First-principles data

Pt2GeSi (No. 26) / DFT (LDA) / formation energy per atom: -0.61 eV/atom
ReMoN2O2 (No. 7) / DFT-PBE / formation energy per atom: -0.75 eV/atom
InAl3Sb4 (Pm) / PET-MAD-S 1.6 (machine-learned potential) / formation energy per atom: -0.24 eV/atom
LiAgTaNbO6 (C2) / MACE-MPA-0 (machine-learned potential) / formation energy per atom: -2.35 eV/atom